{"formula": "fluorinated monoclinic HfO2(-111), with 18.3 F per nm²", "case": "etch step *HfF5 + HCl(g) → *HfF5-Cl + H (on 1 F) (HCl splitting its H-Cl bond), 1.31 nm² cell", "xc": "HSE06-D3(BJ)//r2SCAN+rVV10", "remark": "not checked against measurements; other bonds change too; the product isn't quite the equation's; the surface is metastable, as it has a lower form", "reaction energy referenced to the separated reactants [eV]": -0.13}
{"formula": "surface decomposition of SiF2N(CH3)2* to SiFN(CH3)2* + F* on the Si termination of tetragonal-phase MoSi2(112)", "xc": "harmonic transition-state theory on optB88-vdW//rev-vdW-DF2", "remark": "the same calculation in rev-vdW-DF2 missed its lab check on barriers; the surface itself rearranges", "log10 of the reverse rate constant in s⁻¹ at 300 °C, per site at unit coverages": 8.0}
{"formula": "methylated amorphous SiO2 (a model of SiOCH), with 2.8 Si-CH3 and 1.4 OH per nm²", "case": "reaction O-H* + Ru(EtCp)2 → O-Ru(EtCp)* + EtCpH (Ru(EtCp)2 = bis(ethylcyclopentadienyl)ruthenium) at a full inhibitor layer of benzoic acid (bound by PhCOOH + OH* → C7H5O2* + H2O; 0.7 per nm²), 1.45 nm² cell, gas at 10 Pa", "xc": "transition-state theory on optB88-vdW//r2SCAN+rVV10", "remark": "not checked against measurements; an unconfirmed saddle; one patch of a glass that a learned potential made; the separated products may be too high; the slab may have a lower form; with estimated vibrations", "log₁₀ of the net reaction rate per surface site (s⁻¹) at 150 °C, side reactions ignored": -19.3, "log₁₀ of the net reaction rate per surface site (s⁻¹) at 250 °C, side reactions ignored": -14.8, "log₁₀ of the net reaction rate per surface site (s⁻¹) at 350 °C, side reactions ignored": -11.8}
{"formula": "reaction Ti(CH3)Cl3* + Si* → Ti(CH3)Cl2* + SiCl* on Si-terminated C54-TiSi2(111)", "xc": "RPBE//rev-vdW-DF2", "remark": "this method puts whole depositions too far uphill; the surface itself rearranges; a pose that displaces a surface atom is lower", "reaction energy for separately adsorbed reactants and products [eV]": 0.48}
{"formula": "Pca2₁ HfO2 with Al on 12.5% and Nb on 12.5% of the cation sites", "case": "zero external stress, one Hf24Al4Nb4O64 SQS supercell, one domain, index 1 for the long axis and 3 for the polar axis, pointing along P relative to fluorite", "xc": "GGA-PBEsol", "remark": "not checked against measurements", "substrate-clamped piezoelectric response d33,f along c [pm/V]": -7.00}
{"formula": "Ni2Si", "sg": "Pnma", "case": "off-center substitutional H at the Ni site, Wyckoff 4c site of Ni, shortest interatomic distance 2.29 Å (to Si)", "xc": "GGA-PBEsol", "remark": "not checked against measurements", "ΔE_f relative to the most stable H site (Ni-rich limit set by E_f = 0 for a native defect) [eV]": 1.46, "ΔE_f relative to the most stable H site (Si-rich limit set by E_f = 0 for a native defect) [eV]": 0.02, "relative formation energy of H (most stable site = 0) at chemical potentials midway between the two limits [eV]": 0.38}
{"formula": "O3 adsorption complex on an isolated two-dimensional MoS2 single layer", "case": "associative (non-dissociative) adsorption at 0.72 nm⁻²", "xc": "r2SCAN+rVV10", "remark": "not checked against measurements; at best metastable, as a reacted form is lower in r2SCAN+rVV10", "E_ad (negative values indicate attraction to the surface) [eV]": -0.27}
{"formula": "wurtzite Al0.75Sc0.25N alloyed with B at 4.17% of the cation sites", "case": "fully relaxed, single Al34Sc12B2N48 SQS", "xc": "r2SCAN+rVV10", "mean Z* of Al normal to the c axis [e]": 2.60, "mean Born dynamical charge of Al along [0001] or [001] (c axis) [e]": 2.75, "mean Z* of Sc normal to the c axis [e]": 3.00, "mean Born dynamical charge of Sc along [0001] or [001] (c axis) [e]": 3.24, "mean Z* of B normal to the c axis [e]": 2.57, "mean Born dynamical charge of B along [0001] or [001] (c axis) [e]": 2.52}
{"formula": "a Si vacancy near the interface of SiO2 on the polar faces of 4H-SiC", "case": "3.2 Å into the 4H-SiC from interface 1, the Si face, (0001), of 4H-SiC against SiO2, at a site bonded to 4 C", "xc": "HSE", "remark": "one site in one model; the defect moves or rebonds away from this site; this method missed its lab check", "U_eff = E(q+1) + E(q−1) − 2E(q) at q = +1 [eV]": 1.14, "U_eff = E(q+1) + E(q−1) − 2E(q) at q = 0 [eV]": -0.84, "U_eff = E(q+1) + E(q−1) − 2E(q) at q = -1 [eV]": 0.67}
{"formula": "the reaction HCO* → CO* + H* on Co/Si-terminated CoSi(100)", "xc": "rev-vdW-DF2", "remark": "the saddle is mainly another motion than the bond's breaking", "stretched C-H bond length in the TS geometry (bond breaking) [angstrom]": 1.13, "magnitude of the TS imaginary frequency with the slab atoms held fixed [cm⁻¹]": 51, "net adsorbate charge at the transition state from Bader analysis [e]": -0.27, "change in forward activation energy on including zero-point energy [eV]": -0.05}
{"formula": "Rh", "sg": "Fm-3m", "case": "compressive loading in the [111] direction, uniaxial stress state", "xc": "r²SCAN", "remark": "run without spin, though a magnetic state lies lower at the highest stress", "lateral strain normal to both the load axis and [1-10] at 0.8% axial compression [%]": 0.2, "lateral strain normal to both the load axis and [1-10] at 2% axial compression [%]": 0.5, "lateral strain normal to both the load axis and [1-10] at 4% axial compression [%]": 1.0, "lateral strain normal to both the load axis and [1-10] at 6% axial compression [%]": 1.6, "lateral strain normal to both the load axis and [1-10] at 8% axial compression [%]": 2.4, "lateral strain normal to both the load axis and [1-10] at 10% axial compression [%]": 3.4}
{"formula": "gaseous ClO3", "case": "name: chlorine trioxide", "xc": "ωB97M-V without VV10//ωB97X-D3(BJ)", "remark": "not checked against measurements", "average static electronic dipole polarizability [Å³]": 4.56}
{"formula": "melt-quenched amorphous InGaZnO4 (quench rate 270 K/ps)", "case": "O atom (bonded to 1 In and 2 Ga; 3.28 Å from the defect) at interstitial H (charge +1; as a hydroxyl; nearest metals Ga at 2.4 Å, Ga at 2.6 Å, In at 2.7 Å, In at 2.8 Å and Ga at 2.9 Å)", "xc": "r²SCAN", "remark": "not checked against measurements; a learned potential made the glass; without the cell's charged background, about 0.2 eV higher per unit of positive charge; with the core hole its sign may differ", "initial-state O 1s core-level binding energy shift relative to the O average in the defect-free film [eV]": -0.13, "initial-state chemical shift of the O 1s XPS binding energy from the same atom's defect-free value [eV]": 0.10}
{"formula": "polar orthorhombic (Pca21) Hf0.5Zr0.5O2 with Ba on 3.12% of the cation sites and compensating vacancies on 1.56% of the O sites", "case": "stress-free, one quasi-random Zr16Hf15BaO63 cell, uniform polarization reversal through the tetragonal structure", "xc": "HSE06 on r2SCAN+rVV10 geometries", "remark": "not checked against measurements", "ΔE_sw (switching barrier) [meV per formula unit]": 58.5}
{"formula": "gas-phase dissociative electron attachment e⁻ + AlH2Et → AlHEt⁻ + H", "xc": "PBE0-D3(BJ)//ωB97X-D3(BJ)", "remark": "not checked against measurements", "E_th (thermochemical, 0 K) [eV]": 2.48}
{"formula": "vacant O site near the boundary between non-crystalline HfO2 and non-crystalline In2O3", "case": "6.5 Å into the amorphous In2O3 from interface 2, total charge +1, reaction: H in the O vacancy → the vacancy + H on a nearby anion", "xc": "r2SCAN + transition-state theory with a kT/h prefactor", "remark": "one path at one site in one model; not checked against measurements", "log₁₀ of the forward reaction rate (s⁻¹) including zero-point energy at 125 °C": -0.5, "log₁₀ of the forward reaction rate (s⁻¹) including zero-point energy at 400 °C": 5.2, "common logarithm of the zero-point-corrected back-reaction rate in s⁻¹ at 125 °C": -8.5, "common logarithm of the zero-point-corrected back-reaction rate in s⁻¹ at 400 °C": 0.5}
{"formula": "gaseous Al(NEtMe)2", "case": "name: bis(ethylmethylamido)aluminium", "xc": "binary-encounter-Bethe (BEB) theory on Hartree-Fock orbitals with an ωB97M-V threshold", "remark": "not checked against measurements", "maximum total EI cross section [Å²]": 23.7, "incident electron energy at maximum ionization cross section [eV]": 73}
{"formula": "hafnon (HfSiO4)", "case": "Ge(Hf), global-minimum configuration found for each charge state", "xc": "DD-r2SCAN", "remark": "the supercell may bias an open shell's anisotropy; not checked against measurements", "lowest principal elastic dipole moment at charge +1 and E_F = E_v (positive sign: defect expands the lattice) [eV]": -19.0, "middle eigenvalue of the elastic dipole tensor, charge state +1, E_F at the valence band maximum (positive for lattice expansion) [eV]": -12.5, "largest principal elastic dipole component, q = +1, Fermi level referenced to and set at the VBM (positive sign for lattice dilation) [eV]": 1.7}
{"formula": "parallel bilayer of CdI2-type CaCl2 on InSe in AbbA BcA stacking", "case": "stacking listed bottom to top, anions in uppercase, layers strained to a common in-plane lattice constant", "xc": "HSE06 on r2SCAN+rVV10 geometries", "remark": "not checked against measurements", "valence-band maximum (VBM) energy referenced to the upper vacuum level, at a fraction 0.22 of the path from Γ to K [eV]": -6.346, "proportion of the valence-band-edge state localised in layer 1 from the bottom [%]": 98, "proportion of the valence-band-edge state localised in layer 2 from the bottom [%]": 2, "conduction band edge at Γ with respect to the vacuum level above the slab [eV]": -4.010, "CBM weight on layer 1 from the bottom [%]": 98, "CBM weight on layer 2 from the bottom [%]": 2}
{"formula": "diffusion of the interstitial O along the Σ3 (112)[1-10] symmetric tilt grain boundary in CsCl-type IrAl", "xc": "r²SCAN", "remark": "not checked against measurements", "migration barrier along [1-10] [eV]": 1.58, "migration barrier along [11-1] [eV]": 1.96, "lowest-direction migration energy relative to bulk [eV]": 1.32, "migration barrier in the easiest direction minus the bulk's, plus the segregation energy [eV]": -0.74}
{"formula": "adsorbate-free Cu(111) surface", "case": "ordered monolayer of the thiol C18H38S (R-SH → RS* + ½ H2, R = octadecyl)", "xc": "BEEF-vdW on rev-vdW-DF2 geometries", "remark": "not checked against measurements; without the metal adatoms that real thiolates bind; a small difference, which magnifies errors", "ΔE_rxn per additional molecule for a coverage change from 3.64 to 4.55 nm⁻² (exothermic if negative) [eV]": -2.4, "ΔE_rxn per additional molecule for a coverage change from 4.55 to 5.21 nm⁻² (exothermic if negative) [eV]": 0.2}
{"formula": "β-Ga2O3", "sg": "C2/m", "case": "V(O)–N(O) complex, charge 0, spin 1/2, on the O site with 3 Ga at a mean 1.91 Å and the O site with 4 Ga at a mean 2.01 Å, about Cs symmetry, nucleus: O with 3 Ga at 1.83 to 1.94 Å, 4.3 Å from the atom with the most spin", "xc": "HSE", "remark": "this charge is never the stable one", "Fermi contact hyperfine coupling a_iso of ¹⁷O [MHz]": -8.78, "A_dip(¹⁷O) (A∥ = A_iso + 2A_dip) [MHz]": -0.48, "¹⁷O NQCC [MHz]": 5.26, "η": 0.40, "Voronoi atomic spin population ρ [electrons]": 0.004, "net s-electron spin within the atom's projector augmented-wave sphere [electrons]": 0.001}
{"formula": "non-crystalline Ga-Zn oxide of metal composition Ga:Zn = 1:2", "case": "O atom (bonded to 1 Ga and 3 Zn; 3.34 Å from the defect) at interstitial H (charge -1; as a hydroxyl; nearest metals Zn at 2.3 Å, Zn at 2.4 Å, Ga at 2.6 Å, Ga at 2.6 Å and Ga at 2.9 Å)", "xc": "r²SCAN", "remark": "such values missed their lab check; a learned potential made the glass; metals trap two of the electrons, and in HSE06 such forms are almost never as stable as charge +1", "nuclear quadrupole coupling constant C_Q of ¹⁷O [MHz]": 1.76, "quadrupole asymmetry parameter η": 0.41}
{"formula": "Pca2₁ ZrO2 with Ge on 6.25% of cation sites, the dopants filling neighbouring cation planes one after another along b", "case": "stress-free conditions, Zr30Ge2O64 computational cell, 32 formula units reversing polarization by the lowest-barrier unconstrained path located", "xc": "LDA", "remark": "not checked against measurements; the path passes a structure below both polar states", "ΔE_sw (switching barrier) [meV per formula unit]": 1.0}
{"formula": "dissociation of adsorbed Al(N(CH3)2)Cl into adsorbed Al(N(CH3)2) and adsorbed Cl on the Al-terminated Al3Ta(110) surface", "xc": "r2SCAN+rVV10//rev-vdW-DF2", "remark": "this method puts whole depositions too far uphill", "reaction energy for separately adsorbed reactants and products [eV]": 0.90}
{"formula": "Si(111):H with one H per top Si", "case": "etch step (*Si)SiF3 → *SiF + SiF2(g) (SiF2 leaving; once the site has reacted with 2 HF), cell area 1.15 nm²", "xc": "HSE06-D3(BJ)//r2SCAN+rVV10 with a CCSD(T) cluster correction", "remark": "r2SCAN+rVV10 missed its lab check on barriers", "activation energy barrier [eV]": 2.57, "energy barrier of the back reaction from the adsorbed products [eV]": 0.95}
{"formula": "neutral W atom interacting with a neutral Re atom in vacuum", "case": "lowest electronic state obtained, classical binary collision, repulsive part of the potential only, energy in the centre-of-mass frame", "xc": "scalar-relativistic LDA", "remark": "not checked against measurements", "transport cross section at 100 eV [Å²]": 4.90, "transport cross section at 300 eV [Å²]": 3.44, "transport cross section at 1000 eV [Å²]": 2.12, "transport cross section at 3000 eV [Å²]": 1.27}
{"formula": "otherwise H-terminated Si(001)-(2×1)", "case": "reaction SiHCl3(g) → SiCl3* + H* (dissociative adsorption) at the two atoms of one dimer (bare Ge and bare Ge), surface supercell of 2.36 nm²", "xc": "transition-state theory on ωB97M-V//r2SCAN+rVV10", "remark": "r2SCAN+rVV10 missed its lab check on barriers", "log rate (base 10, s⁻¹ per free site) with the gas at 1 Torr as the initial state, at 400 °C": -1.0, "log rate (base 10, s⁻¹ per free site) with the gas at 1 Torr as the initial state, at 600 °C": -0.4, "log rate (base 10, s⁻¹ per free site) with the gas at 1 Torr as the initial state, at 800 °C": 0.0, "log rate (base 10, s⁻¹ per free site) with the gas at 1 Torr as the initial state, at 1000 °C": 0.3, "log10(k/s⁻¹) from the adsorbed state at 400 °C": 7.0, "log10(k/s⁻¹) from the adsorbed state at 600 °C": 8.1}
{"formula": "amorphous phosphosilicate with a 1:8 phosphorus-to-silicon atom ratio (represented by Si32P4O74)", "case": "reaction Si-O + H2O → Si-OH + H-O of one molecule with one Si-O bond, one bond selected for low product energy, r = 1.65 Å, CN(attacked Si) = 4 O, CN(leaving O) = 1 P + 1 Si, angle at the leaving atom 130°", "xc": "r2SCAN+rVV10", "remark": "this method missed its lab check on reaction energies; the glass is a bond-switching model", "reaction energy ΔE referenced to the isolated molecule and the bare glass, negative if favorable [eV]": -0.87}
{"formula": "TaBr4 surface species on a TaSi2(10-12) slab with silicon termination", "xc": "rev-vdW-DF2", "closest Ta(ads)–Si(surf) contact [angstrom]": 2.52, "shortest Ta-Ta bond length at the adsorbate/surface interface [angstrom]": 3.06, "closest Br(ads)–Si(surf) contact [angstrom]": 2.40, "closest Br(ads)–Ta(surf) contact [angstrom]": 2.78, "longest Ta–Br bond in the adsorbed species [angstrom]": 2.99}
{"formula": "the aqueous cleavage of the Si-N bond of Si(OH)F2-NHSiH3 (a cluster model of silicon nitride) by HF with H3O⁺", "case": "3 further explicit waters, etchant at 1 mol/L, its parts already together, an alternative to the lowest path found, associative path", "xc": "ωB97M-V/SMD//B3LYP-D4", "remark": "this method missed its lab check; rough, as a constrained structure stands in for a saddle; ωB97M-V's Si-N barriers are far below those from measured etch rates", "Gibbs energy of activation at 25 °C taken as the largest increase from the reactants or any preceding minimum [kJ mol⁻¹]": 48.0}
{"formula": "O on As's site with added H near the interface of Al2O3 on As-terminated In0.5Ga0.5As(001)", "case": "interface 1 (Al2O3 on the upper As-terminated In0.5Ga0.5As(001) face), 4.4 Å into the In0.5Ga0.5As", "xc": "HSE", "remark": "one site in one model", "total spin magnetization in charge state 0 [μB]": 0.00}